First-principles data

At the r2SCAN+rVV10 level, FrCeZnSe₃ (space group Cmcm) shows a max. atomic-sphere spin moment m_s of 1.01 μ_B and a ΔE (lowest non-altermagnetic order minus lowest altermagnetic order) of -0.7 meV per magnetic atom. At the r2SCAN+rVV10 level, Ca₂ScHfSb₄ (space group P2/m) shows a Hf–Sb nearest-neighbor distance of 2.91 Å, a Sc–Sb nearest-neighbor distance of 2.94 Å and a Ca–Sb nearest-neighbor distance of 3.14 Å.